- cubic Laves phase Mg2Th, B(i)× center, Mg-rich environment, 24 atoms per supercell: MS-PBEl (remark: doubtful: it includes the strain energy of another functional's geometry) E_f 1.07 eV
- Sc4Pd2AgIn (R-3m), V(Sc)× center (8-fold site), relative to the pure elements, supercell of 32 atoms: r2SCAN+SOC (remark: doubtful: it includes the strain energy of another functional's geometry) E_f 1.92 eV
- SrCa2Ga2 (P4/mbm), neutral Ga vacancy, 30-atom cell, from the pure elements: r2SCAN E_f 1.18 eV
- Pt8Sb (I4/mmm), V(Pt)× center (next to 10 Pt and 2 Sb), Sb-rich environment, 27 atoms per supercell: PBEsol E_f 0.27 eV
- K2SnSe3 (P-1), Sn(i)× center, relative to the pure elements, supercell of 36 atoms: LDA (remark: doubtful: it includes the strain energy of another functional's geometry) E_f 0.34 eV
- Sc3Pd2Al3Si (P31m), neutral Pd-on-Sc antisite, 54-atom cell, from the pure elements: HSE06 (remark: doubtful: it includes the strain energy of another functional's geometry) E_f 0.55 eV
- Ba2Pt3PdGa4 (C222), neutral Ga vacancy (site 2 of 3), 30-atom cell, from the pure elements: r2SCAN+SOC (remark: doubtful: it includes the strain energy of another functional's geometry) E_f 1.53 eV
- Sc2CoNiGa10 (P4/mmm), Sc(Ga)× center (next to 2 Co, 7 Ga and 2 Sc), relative to the pure elements, supercell of 28 atoms: LDA (remark: doubtful: it includes the strain energy of another functional's geometry) E_f -0.19 eV
- Mn2PtNi5 (Pbam), Pt(Mn)× center, relative to the pure elements, supercell of 32 atoms: optPBE-vdW (remark: doubtful: it includes the strain energy of another functional's geometry) E_f 1.00 eV
- LaYAl2 (Fm-3m), B(i)× center, relative to the pure elements, supercell of 32 atoms: PET-MAD-S 1.6 (machine-learned potential) E_f 0.63 eV
- Mg2Pd9Au (P4/mmm), Au(Mg)× center, relative to the pure elements, supercell of 24 atoms: r2SCAN+SOC E_f 1.47 eV
- ZrMoSi4C6 (Pmm2), neutral C-on-Si antisite (site 3 of 4), 48-atom cell, from the pure elements: r2SCAN E_f 4.48 eV
- Hf2Zr2S3Se5 (P1), V(S)× center (site 2 of 3), relative to the pure elements, supercell of 48 atoms: HSE06+D3(BJ) (remark: doubtful: it includes the strain energy of another functional's geometry) E_f 4.24 eV
- Ni6InSb (P-6m2), neutral In-on-Ni antisite (site 2 of 2), 24-atom cell, from the pure elements: r2SCAN E_f 1.18 eV
- Pd7Ag (Fm-3m), V(Ag)× center, Ag-rich environment, 32 atoms per supercell: PBEsol (remark: doubtful) E_f 1.32 eV
- La3ScSn12 (P4/mmm), V(Sn)× center (site 1 of 5), relative to the pure elements, supercell of 32 atoms: PBEsol (remark: doubtful) E_f 1.09 eV